{"formula": "wurtzite lithium chloride(11-20)", "case": "film 9.8 angstroms in thickness", "xc": "vdW-DF-cx", "EA [eV]": 1.49}
{"formula": "SnGeCSi5", "sg": "P1", "xc": "r²SCAN", "DOS near E_F (about ±0.4 eV) [states/eV per atom]": 0.123}
{"formula": "HfSiS", "sg": "P4/nmm", "case": "neutral S vacancy, under -1% of biaxial strain in the (001) plane, 24-atom cell, from the pure elements", "xc": "MACE-MPA-0 (machine-learned potential)", "formation energy [eV]": 3.52}
{"formula": "Pt2Si (diplatinum silicide)", "sg": "Fmmm, orthorhombic", "case": "neutral missing Pt atom (v_Pt), (110)-oriented, in-plane biaxial strain of +1.2%, supercell size 24 atoms", "xc": "PBEsol", "DOS near E_F (about ±0.4 eV) [states/eV per atom]": 0.309}